First-principles data

an intermediate of the gas-phase ligand exchange Co(Me-amd)2 + AlH3 → CoH(Me-amd) + AlH2(Me-amd) (quartet, with both the old and the new bonds; Me-amd: N,N'-dimethylacetamidinate) was studied in ωB97X-D3(BJ), where its Co-N distance (bond that the reaction breaks) equals 2.03 Å, its Co-N Mayer bond order (bond that the reaction breaks) equals 0.53, its Al-H distance (bond that the reaction breaks) equals 1.67 Å, its Al-H Mayer bond order (bond that the reaction breaks) equals 0.67, its Co-H distance (bond that the reaction forms) equals 1.85 Å and its Co-H Mayer bond order (bond that the reaction forms) equals 0.30.